When MgAg₂SnTe₃Se in #40 is calculated with r2SCAN meta-GGA (remark: doubtful: the gap is so narrow that the bands may be inverted), the hole effective mass mh* harmonically averaged over directions is 0.175 m_e.